First-principles data

Crystal  Functional  Remark  Result
the reaction SiClI2* → SiClI* + I* on Si-terminated TiSi(210) (axes b < c < a)  r2SCAN+rVV10//rev-vdW-DF2  the same calculation in rev-vdW-DF2 missed its lab check; no saddle, as the path falls straight to the products  activation energy along the proposed path, from the adsorbed reactant 0.04 eV
reaction Ti(N(CH3)2)2(CH3)Cl* → Ti(N(CH3)2)2Cl* + CH3* on Al-terminated γ-TiAl(110)  rev-vdW-DF2  this method puts whole depositions too far uphill  reaction energy with each species adsorbed separately 0.03 eV